LDA gives a neutral native S interstitial (S_i) in GaAlSeS (space group P3m1) (36-site supercell, all Δμ = 0 relative to the elemental phases) (remark: doubtful: it includes the strain energy of another functional's geometry) a defect formation energy of 1.03 eV.

MACE-MPA-0 (machine-learned potential) gives CoGa2 (space group Fddd) (remark: without LO-TO splitting) a highest Γ-point phonon frequency of 275 cm^-1.

LDA predicts that the (1 1 0) surface plane of NiCuAl2 (space group Fm-3m) (film 8.2 angstroms in thickness) (remark: doubtful) has a density of states within about 0.2 eV of the Fermi energy of 0.364 states/eV per atom.

PBEsol gives the (11-20) surface plane of Pb3Sn2Se5 (space group R-3m) (film 8.5 angstroms in thickness) an ionization potential of 4.53 eV.

HSE06 predicts that GdAg2 (space group I4/mmm) has a theoretical VBM–CBM gap of 0.00 eV.

PBEsol+SOC gives W substituting for Ni in Ni (space group Fm-3m) (12.5% W) a density of states within about 0.4 eV of the Fermi energy of 1.305 states/eV per atom, a total spin magnetic moment of the cell of 0.195 μ_B, a maximum local spin moment of 0.097 μ_B and a magnitude of the largest atomic orbital magnetic moment of 0.013 μ_B.

HSE12s predicts that a 2D sheet of CdSn2O2Br2 has a theoretical largest eigenvalue gap in the neighborhood of the Fermi level of 3.325 eV and a theoretical gap between the highest occupied and lowest unoccupied levels of 3.325 eV.

rVV10 predicts that a Se-on-Pt substitution (Se_Pt) in PtTe (space group R-3m) (1/14 substitution) (remark: doubtful) has a substitution energy E_sub of 1.05 eV.

PBEsol gives the (110) surface of YRhSb (space group F-43m) (4.6 Å film) a specific surface energy of 1.14 J m-2.

HSE06 predicts that the (100) surface of Li2AcBS4 (space group I-42m) (15.8 Å film) has an average nearest-neighbour interatomic distance of 2.190 Å, a slab thickness between the outermost nuclei of 15.19 Å and a minimum interatomic distance of 1.920 Å.

CAM-B3LYP+SOC predicts that Ga8PAs4Sb3 (space group Cm) has a theoretical largest eigenvalue gap in the neighborhood of the Fermi level of 2.834 eV and a theoretical gap between the highest occupied and lowest unoccupied levels of 2.834 eV.

r²SCAN predicts that Ir substituting for Pt in A15 Mo3Pt (space group Pm-3n) (12.5% Ir) has an a-axis lattice constant of 4.983 Å, a mean distance between the dopant and its 12 nearest neighbours of 2.777 Å and a ΔV/V (per-atom volumes) of -0.080 %.

HSE12s predicts that a Ni-on-Au substitution (Ni_Au) in beta-Ti3Au (space group Pm-3n) (12.5% Ni doping) has a density of states within about 0.4 eV of the Fermi energy of 0.746 states/eV per atom.

HSE06 predicts that the (1 1 0) surface plane of LiZrRhSn (space group F-43m) (film 9.0 angstroms in thickness) has a theoretical VBM–CBM gap of 0.22 eV.

MACE-MPA-0 (machine-learned potential) gives the (0 1 0) surface plane of HfNb2MoC4 (space group C2/m) (film 4.7 angstroms in thickness) a specific surface energy of 2.68 J m-2.

PBEsol predicts that a neutral vacancy on the Co sublattice (V_Co) in ZrCoC (space group P-62m) (27-site supercell, all Δμ = 0 relative to the elemental phases) has a defect formation energy of 0.49 eV.

LDA predicts that a neutral vacancy on the Pd sublattice (V_Pd) (next to 8 Pd and 4 Sn) in CrPd6Sn (space group P4/mmm) (periodic cell with 32 atoms) has a density of states within about 0.4 eV of the Fermi energy of 0.958 states/eV per atom, a near-E_F spin polarization of 47.18 %, a total spin magnetic moment of the cell of 11.66 μ_B and a maximum local spin moment of 2.892 μ_B.

HSE06 gives the (11-20) surface plane of Ca2LuSbO6 (space group R-3) (film 11.4 angstroms in thickness) a theoretical VBM–CBM gap of 3.97 eV.

PBEsol gives a neutral Al vacancy (site 1 of 2) in InAl3P2As2 (space group Amm2) (32-atom cell, from the pure elements) (remark: doubtful) a defect formation energy of 3.31 eV.

r²SCAN predicts that VIn31 (space group I4/mmm) (remark: doubtful: the k-mesh, or the interpolation on it, may be too coarse) has an a-axis lattice constant of 12.80 Å and a lattice constant c of 10.04 Å.

PBEsol gives Cr2Al3 (space group P4_132) a K_0 of 158 GPa.

r²SCAN predicts that the (110) surface of TiRuFeGe (space group F-43m) (4.2 Å film) (remark: doubtful) has a specific surface energy of 2.02 J m-2.

HSE06 gives a Co-on-Ni substitution (Co_Ni) (site 1 of 3) in Ni7Ge (space group P-6m2) (7.14% Co doping) (remark: doubtful: the cell isn't fully relaxed) a density of states within about 0.4 eV of the Fermi energy of 0.296 states/eV per atom, a near-E_F spin polarization of -28.39 %, a total spin magnetic moment of the cell of 11.31 μ_B and a maximum local spin moment of 2.149 μ_B.

PET-OMat-S (machine-learned potential) gives a neutral Ti-on-Nb antisite in TiNb2Sb (space group P42/mmc) (32-atom cell, from the pure elements) a defect formation energy of -0.23 eV.

SG4 gives WMo2Ru5 (space group Fmm2) a density of states within about 0.4 eV of the Fermi energy of 0.841 states/eV per atom.

PBEsol gives the (0 1 0) surface plane of GeS2 (space group Fdd2) (film 9.4 angstroms in thickness) a theoretical VBM–CBM gap of 1.62 eV. As measured, bulk GeS2 (amorphous) has an optical gap of 3.15 eV.

r2SCAN+rVV10 predicts that the (0 1 0) surface plane of PdCu4 (space group C2/m) (film 5.5 angstroms in thickness) (remark: doubtful) has a work function of 4.73 eV.

r²SCAN predicts that a neutral Ta-on-Si antisite (Ta_Si) in TaSiC2 (space group R3m) (periodic cell with 28 atoms) has a density of states within about 0.4 eV of the Fermi energy of 0.310 states/eV per atom.

rVV10 gives PtVMoSe6 (space group Cm) a density of states within about 0.2 eV of the Fermi energy of 0.344 states/eV per atom.

mBEEF predicts that a neutral Ga-on-In antisite (Ga_In) in InGaAsSb (space group P-4m2) (periodic cell with 32 atoms) has a theoretical gap between the highest occupied and lowest unoccupied levels of 0.000 eV.

r²SCAN predicts that the (001) surface of NpN (space group Fm-3m) (9.6 Å film) has a net magnetic moment μ of 1.71 Bohr magnetons per atom.

HSE06 predicts that the (11-20) surface plane of InAlAsSb (space group P3m1) (film 6.5 angstroms in thickness) has an ionization potential of 5.43 eV.